DFT results

An O atom (in Cl2HHfO2; bonded to O and Hf; accepting an H bond from O) of the adsorbed product of the step O-HfCl3* + H2O2 → O-HfCl2(OOH)* + HCl (earlier: HfCl4 binds at O-H and loses Cl as HCl) on OH-terminated α-cristobalite SiO$_2$(101) bearing 4.9 single Si–OH groups per square nanometer (adsorbate coverage of 0.61 per nm²) was studied in HSE06 ΔSCF on r2SCAN+rVV10 geometries (remark: its lab check passed, but had no case like this; the product may have lower forms; less sure, as electrons probably drifted into a level that the hole pulls down), where its O 1s BE (vs. E$_{vac}$ of the adsorbate-free surface, one-point calibration to experiment) equals 539.27 eV and its ΔBE(O 1s) vs. the substrate peak equals 1.32 eV.